Computed values

Compound & Space group & Theory & Result \\
\hline
Ca$_{3}$Pd$_{4}$In$_{2}$ & C2/m, no. 12 & r2SCAN & bulk modulus 63 GPa \\
Zr$_{6}$CuSn$_{2}$ & P$\bar{6}$2m, no. 189 & r2SCAN & field gradient Vzz (Cu) 4.02 ×10²¹ V/m²; field gradient's asymmetry (Cu) 0.00; quadrupole coupling size (Cu) 21.4 MHz; highest NQR line (Cu) 10.7 MHz; field gradient Vzz (Sn) 10.4 ×10²¹ V/m²; field gradient's asymmetry (Sn) 0.00 \\